Calculated properties

the reaction cyclo[CCHCHCH(O)CHCH]* + O* → cyclo[CCCHCH(O)CHCH]* + OH* on Ir(100); rev-vdW-DF2 (remark: not checked against measurements); reaction energy (each species adsorbed separately) -0.05 eV